Calculated properties

isolated Al adatom on Al(111) with in-surface Zr at a concentration of 1/4 ML; r²SCAN+rVV10 (remark: the added element's arrangement is assumed); adatom–Al bond length (shortest) at the lowest-barrier diffusion transition state 2.55 Å; saddle-point height over the outermost atom of the clean surface, lowest-energy hopping path 1.90 Å; adatom spin moment magnitude (Hirshfeld) at the lowest-barrier hopping saddle point 0.00 Bohr magnetons